First-principles data

| crystal | symmetry | method | remark | AlCoNiCu–AlCoNiAg mixing energy (Pmmm endmembers as reference) [meV/atom] |
|---|---|---|---|---|
| Al4Co4Ni4CuAg3 | Immm | r²SCAN | doubtful: it includes the strain energy of another functional's geometry | 1.829 |